First-principles data

1. Bh-ordered CoPt (11-20) surface, 5.4 Å film: DFT-PBEsol average distance from each atom to its closest neighbor 2.439 Å, film thickness (nucleus to nucleus) 3.985 Å, shortest interatomic distance d_min 2.373 Å
2. orthorhombic ordered Si0.5Ge0.5 [Iba2]: DFT-r2SCAN density of states N(E) averaged over approximately EF ± 0.4 eV 0.096 states/eV per atom, mixing energy relative to Si and Ge in the Ia-3 structure 17.17 meV atom⁻¹
3. IrNiSi2 [Pmm2], (110) surface, 8.9 Å film: RPBE (remark: doubtful: it includes the strain energy of another functional's geometry) surface energy γ 1.01 J/m²
4. W2MoS6 [Cm]: rVV10 lattice parameter along the a axis 16.72 Å, unit cell dimension b 3.217 Å, c 6.476 Å
5. Ge2Sn3SiN8 [C2]: DFT (LDA) mean atomic volume 12.3 Å3/atom
6. monoclinic WMoC [P2_1/c]: DFT-PBE (remark: doubtful: it includes the strain energy of another functional's geometry) formation enthalpy -0.13 eV atom⁻¹
7. IrPtGe2 [Pmn21], (100) surface, 5.5 Å film: SCAN WF 4.89 eV
8. cubic BaSrZrTiO6 [F-43m]: PBE+U polycrystalline shear modulus in the Voigt-Reuss-Hill approximation 98.46 GPa, VRH Young's modulus 243.8 GPa, maximum zone-centre phonon frequency ω_max of the modelled cell 778.6 cm^-1, VRH Poisson's ratio 0.238, longitudinal wave velocity of the polycrystalline aggregate 7.198 km/s, vt (polycrystal) 4.221 km/s